Compound	Symmetry	Functional	Remark	Result
Al4GeO8	C2/m	rSCAN	doubtful: it includes the strain energy of another functional's geometry	formation enthalpy -3.0 eV/atom
PbCaZrTiO₆	#216	GGA-PBEsol	-	calculated electronic band gap 2.4 eV